{"compound": "amorphous InGaZnO4 (cooled at 270 K/ps)", "system": "O atom (bonded to 1 In, 1 Ga and 1 Zn; 3.54 Å from the defect) at interstitial H (charge -1; as H on metal; nearest metals Zn at 1.6 Å, In at 1.8 Å, Zn at 3.0 Å, Ga at 3.2 Å and In at 3.3 Å)", "method": "LAK on r2SCAN geometries", "remark": "such values missed their lab check; a learned potential made the glass; usually not the lowest form at this charge; includes a lasting rearrangement of the glass", "¹⁷O C_Q [MHz]": 3.89}